Simulation summary

Calculations on the reaction Ru(cymene)(chd)* → Ru(chd)* + cymene* on Ru(10-15) precovered with 0.6 cymene per nm² (1.69 nm² cell, chd: 1,3-cyclohexadiene, cymene: p-cymene) with harmonic transition-state theory on rev-vdW-DF2 (remark: this method missed its lab check on clean surfaces' barriers; the barrier may be far too high, as the path may not begin at the reactant's lowest pose; the search may have missed a lower arrangement of the layer; may be too fast, as any rise to the separated fragments isn't counted) yield a log10(reaction probability per collision from the gas) at 300 °C, site blocking by the layer ignored of 0.0. Calculations on a Fe dopant on an Al site in wurtzite AlN (charge +1, spin 2, about C3v symmetry, nucleus: N with 3 Al at 1.90 to 1.94 Å and 1 Fe at 1.91 Å, 1.91 Å from the atom with the most spin, mean of 3 alike) with r2SCAN on HSE06 geometries (remark: in a test radical the isotropic part was over 25% off the all-electron value) yield an a_iso(¹⁴N) of 5.79 MHz and a ¹⁴N anisotropic hyperfine constant b (A∥ = a + 2b) of 1.32 MHz. Calculations on a 5-atom Sn cluster on bare GaAs(110) (unreacted with the surface) with r2SCAN+rVV10 (remark: this method missed its lab check; the flat form isn't level) yield an energy of the heaped or upright form relative to the flat-lying form of 0.24 eV. Calculations on the band of the Si-O stretch of OH bonded to Si (mixed with the motion of the slab's own bonds; bend of OH bonded to Si; the higher in wavenumber of 2 such; 6 modes per cell) at the reacting site before the step O-MoOCl3* + H2O → O-MoOCl2(OH)* + HCl (earlier: MoOCl4 binds at O-H and loses Cl as HCl) on alpha-cristobalite SiO2 (101) surface carrying 4.9 × 10¹⁴ single silanols/cm² (lateral cell size 1.6 nm²) with r2SCAN+rVV10 yield a mean length of the bonds involved in the stretch of 1.622 Å, a k_∥ (Cartesian, interatomic, along the bond) of 27.7 eV/Å² and a contribution of the assigned motion to the band of 56 %. With rev-vdW-DF2, we obtain for the splitting of N2H4* into 2 NH2* on the rhodium (211) facet bearing an acetylacetonate (acac) adlayer of 1.7 ligands per nm² (1.78 nm² cell, acac: acetylacetonate) (remark: this method missed its lab check on clean surfaces' barriers) an activation barrier relative to the adsorbed reactant of 0.50 eV and an activation energy of the reverse reaction from the separately adsorbed products of 2.39 eV. Calculations on a N–N defect pair (N_{O}–N_{O}) in HfO2 (space group Pca2_1) (charge +4, at a 4-fold site of O, C1 symmetry, local vibrational mode: the only one, mainly a stretch of N-N) with r2SCAN yield an E_kin(atom)/E_kin(mode) for the other of the two N atoms in the defect of 0.51 and a mode kinetic energy fraction on one of the two defect N atoms of 0.49. Calculations on a free-standing 0.59 nm diameter [110] nanowire of TaN (space group Fm-3m) (8 atoms per repeat, as Ta4N4) with RPBE on rescaled r2SCAN geometries yield a N(E_F) of 0.176 states/(eV atom). Calculations on a Li dopant on a Ga site in 3C-GaP (net magnetization 1 μB (q = -1), 0 μB (q = -2)) with r2SCAN (remark: depends on the cell's size; from an extrapolated curve; such barriers missed their lab check, and real ones can be far lower) yield a ΔE_b for hole capture, q = -2 (classical, from potential energy curves along the configuration coordinate) of 0.52 eV. With r2SCAN+rVV10, we obtain for Mg_3 cluster on the clean GaN(10-10) surface (most stable cluster geometry obtained, surface reaction not included) (remark: this method missed its lab check; the intact adatom is only metastable) an island binding energy per atom with respect to well-separated adatoms (> 0 if bound) of 0.07 eV and an E_(N−1) + E_1 − E_N (adsorbed clusters and isolated adatom) of 0.19 eV. Calculations on the band of the bend of OH bonded to Ga (the higher in wavenumber of 2 such; one mode per cell) at the reacting site before the step O-H* + WF6 → O-WF5* + HF on amorphous InGaZnO4 with 6.9 OH per nm² (1.2 nm² cell) with rev-vdW-DF2 (remark: not checked against measurements; one small patch, and a learned potential made the glass) yield an out-of-plane IR intensity per cell of 12 km/mol. Calculations on an ordered monolayer of the thiol C10H5F17S (R-SH → RS* + ½ H2, R = 1H,1H,2H,2H-perfluorodecyl) on bare Ir(111) substrate (coverage 3.14 molecules nm⁻², 2 per surface cell) with r2SCAN+rVV10 on rev-vdW-DF2 geometries (remark: not checked against measurements) yield a φ (uncoated substrate) of 5.65 eV. Calculations on a loss peak (mostly the Si-H stretch of SiH bonded to three Si) in the infrared difference spectrum (after less before, reacting groups only, field normal to the surface, 20 cm-1 line width) of the step SnCl4(g) → SnCl3* + Cl* (at two bonded surface atoms (bare Si and bare Si)) on Si(110) slab with H atoms on the remaining surface sites (lateral cell size 1.3 nm²) with r2SCAN+rVV10 (remark: not checked against measurements; the product may have lower forms) yield a magnitude of the negative IR difference peak per cell, as the intensity of one line of equal height of 29 km/mol. With DD-RSH-CAM, we obtain for a Hf dopant on a Nb site in ferroelectric NbLiO3 a minimum Hf–O interatomic distance in charge state +1 of 1.97 Å and a Hf displacement from the ideal lattice site, charge state +1 of 0.17 Å. Calculations on the reaction Ge-Ge + HF → Ge-F + H-Ge of one molecule with one Ge-Ge bond in amorphous GeSe (at one 2.5 Å bond picked as typical, with the attacked Ge bonded to 2 Se and 2 Ge, and the leaving Ge to 2 Se and 2 Ge at angles of 92°, 99° and 144° to the bond) with transition-state theory on r2SCAN+rVV10 (remark: not checked against measurements; a learned potential made the glass; may be several orders of magnitude too high; no tunnelling or back reaction) yield a log10 rate coefficient (s⁻¹, molecule already at the bond, 25 °C) of -20.4 and a log₁₀ of the pseudo-first-order rate constant per bond in s⁻¹, in equilibrium with gas at 1 bar and 25 °C of -20.4. Calculations on gaseous Ga(vinyl) (name: vinylgallium) with binary-encounter-Bethe (BEB) theory on G0W0 levels//ωB97X-D3(BJ) (remark: not checked against measurements) yield a total electron ionization cross section at 10 eV of 0.440 Å², a total electron ionization cross section at 12 eV of 1.13 Å², a total electron ionization cross section at 15 eV of 2.34 Å², a total electron ionization cross section at 20 eV of 4.31 Å², a total electron ionization cross section at 30 eV of 6.85 Å² and a total electron ionization cross section at 50 eV of 8.71 Å². Calculations on a F–Sc defect pair (F_{O}–Sc_{Mg}) in periclase (MgO) (lowest-energy configuration for each charge state) with HSE06 (remark: the supercell may bias an open shell's anisotropy; not checked against measurements) yield an E_f(strained) − E_f(unstrained) for q = +1 at E_F = E_VBM, hydrostatic ΔV/V_0 = -1.5% of 129 meV, an E_f(strained) − E_f(unstrained) for q = +1 at E_F = E_VBM, hydrostatic ΔV/V_0 = +1.5% of -125 meV, a change in defect formation energy at -2% biaxial strain in the (001) plane, most favorable orientation, charge state +1, Fermi level at the VBM of 248 meV, a change in defect formation energy at +2% biaxial strain in the (001) plane, most favorable orientation, charge state +1, Fermi level at the VBM of -221 meV, a change in defect formation energy at -1% strain under uniaxial stress along [110] for charge state +1, most favorable orientation, Fermi level at the VBM of 75 meV and a change in defect formation energy at +1% strain under uniaxial stress along [110] for charge state +1, most favorable orientation, Fermi level at the VBM of -26 meV.